Computed values

r²SCAN predicts that hexagonal BaIn2O4 (P63, No. 173) has a density of 5.53 g/cm³, an energy above competing phases of 139 meV/atom and a cohesive energy of 4.63 eV/atom.
r²SCAN gives tetragonal La2HfPd9 (P4/mmm, No. 123) a density of 11.12 g/cm³, an energy above competing phases of 6 meV/atom, a cohesive energy of 5.10 eV/atom and a states at Fermi level of 0.22 per eV per atom.